Computed values

With PBEsol, we obtain for HfFe4Zn (F-43m) a volume of 12.5 Å³ per atom.
With HSE06, we obtain for YPt2B2C (I4/mmm) a density of states within about 0.4 eV of the Fermi level of 0.258 states/eV per atom.
With PBEsol, we obtain for HfTaCr4 (F-43m) a density of states within about 0.4 eV of the Fermi level of 0.732 states/eV per atom, a shear modulus (Hill average) of 89.75 GPa, a Young's modulus (Hill average) of 238.7 GPa, an elastic constant C11 of 342.4 GPa, an elastic constant C12 of 179.2 GPa and an elastic constant C44 of 95.65 GPa.
Calculations on Sc4AuCu2Cd (R-3m) with HSE06 yield a calculated band gap of 0.00 eV.
Calculations on MoCr5AlGa (Pmm2) (1/1 SL) with TM (remark: doubtful: the cell isn't fully relaxed) yield a density of states within about 0.4 eV of the Fermi level of 0.665 states/eV per atom.
With HSEsol, we obtain for CsRbMg2Sb2 (P4mm) a calculated band gap of 1.46 eV.
Calculations on Mn2FeGe (F-43m) with MACE-MPA-0 (machine-learned potential) yield a shear modulus (Hill average) of 70.44 GPa, a Young's modulus (Hill average) of 180.5 GPa, an elastic constant C11 of 178.6 GPa, an elastic constant C12 of 117.3 GPa, an elastic constant C44 of 121.7 GPa and a highest zone-centre vibration of the computed cell of 224.6 cm⁻¹.
With HSE06, we obtain for FrCsPtH2 (I4mm) (1/1 SL) an energy of formation of -0.33 eV per atom.
With WC, we obtain for Ag2Ga (Cmcm) a density of states within about 0.4 eV of the Fermi level of 0.280 states/eV per atom.
With PBEsol, we obtain for MnCdSe2 (P-6m2) (4 + 4 superlattice) (remark: not the ground state) a calculated band gap of 0.00 eV.
Calculations on Ta4ReWMnCr (Pm) (2/2 SL) with r2SCAN+rVV10 yield a calculated band gap of 0.00 eV.
Calculations on PbSiGe6C2 (Imm2) (1/1 SL) with SevenNet-l3i5 (machine-learned potential) yield a volume of 18.7 Å³ per atom.
Calculations on Pd2NiPtSi2 (P2_1/m) (2/2 SL) with AM05 yield a density of states within about 0.4 eV of the Fermi level of 0.207 states/eV per atom.
With r2SCAN, we obtain for a freestanding sheet of ZrSeHI (two monolayers stacked with a 180° twist, selenium above hydrogen) (remark: doubtful) an electron affinity of 2.57 eV.
Calculations on YScTa2Ir4Sb4 (Pm) (1/1 SL) with r2SCAN yield a density of 11.58 g/cm³, a mean distance to the nearest neighbour of 2.638 Å, a lattice constant a of 6.303 Å, a lattice constant b of 4.460 Å, a lattice constant c of 8.936 Å and a β of the conventional cell of 90.25 °.
Calculations on LiMgYAg (Pmm2) (4 + 4 superlattice) with HSE06 yield a volume of 22.0 Å³ per atom.
Calculations on Cu3In (P63/mmc) with r2SCAN yield a density of states within about 0.4 eV of the Fermi level of 0.296 states/eV per atom.
With HSE06+D3(BJ), we obtain for TaNbS4 (P-6m2) (3/3 SL) a volume of 17.9 Å³ per atom.
Calculations on FeRhPt (I4mm) with LDA (remark: not the ground state; doubtful: it includes the strain energy of another functional's geometry) yield an energy of formation of -0.07 eV per atom.
Calculations on GeSeS (P21/c) (2 + 2 superlattice) with MACE-MPA-0+D3(BJ) (machine-learned potential) yield a shear modulus (Hill average) of 9.42 GPa, a Young's modulus (Hill average) of 23.83 GPa and a Poisson's ratio (Hill average) of 0.265.
Calculations on Cs2LaScCd2S6 (C2/m) (1/1 SL) with r2SCAN (remark: doubtful) yield a mean electron mass of 1.27 electron masses.
With AM05, we obtain for ZrTiMo2Mg2C2 (P3m1) (2/2 SL) a density of states within about 0.4 eV of the Fermi level of 0.700 states/eV per atom.
With r2SCAN, we obtain for Zr6CdIn (Pm-3) (1 + 1 superlattice) (remark: doubtful: the average over energy may be far from the value at the Fermi level itself, and can even change the other way) a density of states within about 0.4 eV of the Fermi level of 0.884 states/eV per atom.
With PET-OMAD-S+D3(BJ) (machine-learned potential), we obtain for K2AlRhSeS3 (Cm) (1/1 SL) an energy of formation of -1.09 eV per atom.